Ti3CoZn2 in P4/mmm, Ni substituting for Co, 1 in 4 by revTPSS (remark: doubtful: the cells may be in different spin or electronic states, so their differences needn't come from the stated change) → density of states within about 0.4 eV of the Fermi energy 0.914 states/eV per atom, total spin moment per cell 1.881 μ_B
FeNiB in Pnma, Ga substituting for B, 12.5% Ga by HSE06 → density of states within about 0.4 eV of the Fermi energy 0.215 states/eV per atom, spin polarization around the Fermi energy -28.14 %, total spin moment per cell 23.74 μ_B, max. atomic spin moment ms 3.096 μ_B